Simulation summary

Na2BaS2 (P-3m1) by HSE -> computed band gap 4.00 eV
N2S3Cl2 (P21) by r²SCAN+D4 -> average volume per atom 21.4 Å^3/atom